r²SCAN run on Rh3Cu (space group R-3m), (11-20) surface, 8.0 Å film finished: density of states N(E) averaged over approximately E_F ± 0.2 eV = 1.292 states/eV per atom
PBEsol run on AgSr2 (space group Pnma), (001) surface, 11.1 Å thin film finished: surface formation energy = 0.5 J/m^2
HSE06 run on Mo6NbW (space group P4/mmm) finished: density of states N(E) averaged over approximately E_F ± 0.4 eV = 0.379 states/eV per atom
PBEsol run on Y3PtPd2Sn3 (space group P-62m), (10-10) surface, 6.4 Å film finished: WF = 3.3 eV
r²SCAN run on BaMg, film, in (101) orientation,, thickness: approx. 12 Å finished: density of states N(E) averaged over approximately E_F ± 0.2 eV = 1.043 states/eV per atom
HSE06 run on AlBGaN3 (space group Cmc21) finished: calculated largest gap near E_F = 5.002 eV, calculated highest occupied to lowest unoccupied eigenvalue gap = 5.002 eV
r²SCAN run on TiVFeCo (space group F-43m), (110) surface, 4.1 Å film (remark: doubtful) finished: density of states N(E) averaged over approximately E_F ± 0.2 eV = 0.711 states/eV per atom, spin polarization ratio near the Fermi energy = -8.38 %, max. atomic spin moment m_s = 2.164 μ_B
PET-MAD-S 1.6 (machine-learned potential) run on Ni2O5Y2 (space group P42/m) finished: atomic volume = 11 Å3/atom
PBEsol run on BiPdTi6 (space group Pm-3), lead-on-bismuth substitution, 1/4 substitution finished: energy of substitution = 0.3 eV
LDA run on AuSn4 (space group I41/a) finished: calculated electronic band gap = 0.0 eV
HSE06 run on Ge2Ru2Zr (space group I4/mmm) finished: density of states N(E) averaged over approximately E_F ± 0.4 eV = 0.280 states/eV per atom, Voigt–Reuss–Hill shear modulus = 71.41 GPa, E_Hill = 190.3 GPa, c11 = 279.1 GPa, c12 = 149.3 GPa, c13 = 134.9 GPa
vdW-DF2 run on S2TaTe2W (space group P-6m2), bismuth-on-tellurium substitution, 1/8 substitution finished: density of states N(E) averaged over approximately E_F ± 0.4 eV = 0.541 states/eV per atom